{"compound": "TaRu2Al5", "space_group": "I4/mmm", "method": "DFT-HSE06", "formation energy [eV per atom]": -0.5}